DFT results

When the reaction Al* + B(CH3)3(g) → [1 B in Al's place]* + Al(CH3)3(g) at a top Al atom (originally bonded to 3 O) on bare (0001) surface of α-Al₂O₃ (1.37 nm² cell) is calculated with RPBE//r2SCAN+rVV10 (remark: not checked against measurements), the energy of reaction for the conversion is 0.37 eV. We ran TASK on an N-vacancy–2F complex near the interface of a SiO₂ overlayer on the polar Al₀.₂₅Ga₀.₇₅N faces (1.3 Å into the Al0.25Ga0.75N from interface 1, the metal face, (0001), of Al0.25Ga0.75N against SiO2) (remark: one site in one model; shallow levels aren't counted; includes a wider rearrangement of the stack; the defect moves or rebonds away from this site; its depth differs with its charge) and found that its stable defect charge at E_F − E_V = 0, with E_V that of Al₀.₂₅Ga₀.₇₅N is 1 e and its q(E_F = E_CBM), Al₀.₂₅Ga₀.₇₅N is -2 e.